AlAs [F-43m], compressed along the [110] axis, cell otherwise free to relax by r²SCAN => d(Al–As) of the most stretched bond at compressive strain ε_c = 0% 2.457 Å, d(Al–As) of the most stretched bond at compressive strain ε_c = 0.8% 2.457 Å, d(Al–As) of the most stretched bond at compressive strain ε_c = 2% 2.456 Å, d(Al–As) of the most stretched bond at compressive strain ε_c = 4% 2.454 Å, d(Al–As) of the most stretched bond at compressive strain ε_c = 6% 2.450 Å, d(Al–As) of the most stretched bond at compressive strain ε_c = 8% 2.447 Å